Calculated properties

interstitial H near the interface of SiO2 on relaxed Si0.75Ge0.25(001), 8.6 Å inside the Si₀.₇₅Ge₀.₂₅ from interface no. 1, bonded to 2 Si for the +1 charge state, to 1 Si for the -1 charge state / HSE06 (remark: one site in one model; a metastable level; this method missed its lab check) / vertical charge transition level above the Si₀.₇₅Ge₀.₂₅ VBM (charge +1 → 0) 0.83 eV / E_rel (q: +1 → 0, after the vertical transition) 0.07 eV / vertical charge transition level above the Si₀.₇₅Ge₀.₂₅ VBM (charge 0 → +1) 0.68 eV / E_rel (q: 0 → +1, after the vertical transition) 0.08 eV / total mass-weighted displacement, +1/0 1.1 amu^½ Å